{"compound": "orthorhombic KCuZrS3", "space_group": "Cmcm, #63", "method": "r2SCAN+rVV10", "ρ_calc [g/cm3]": 3.80, "cohesive energy Ec [eV atom⁻¹]": 4.88}